When Ni<sub>8</sub>LaSrB<sub>2</sub> [P6/mmm] is calculated with DFT (r2SCAN), the ρ × λ (worst axis) is 42.8 ×10⁻¹⁶ Ω m².